Calculated properties

When the reaction APTES → Si(OEt)2(C3H8N)* + OEt* (APTES = (3-aminopropyl)triethoxysilane) on pristine TiN(100) (supercell area of 1.16 nm²) is calculated with r2SCAN+rVV10 (remark: crowded by its periodic images), the Bader charge of the reacting Ti atom at the transition state is 1.98 e, the Bader charge of the reacting N atom at the transition state is -2.09 e, the Bader charge of the reacting Si atom at the transition state is 3.13 e and the Bader charge of the reacting O atom at the transition state is -1.23 e.